Computed values

HSE06 gives a substitutional Au impurity at the Ag site (13-fold site) in Ag<sub>4</sub>CuIn [P4/mmm, No. 123] (1 in 16) a substitution energy of -0.31 eV.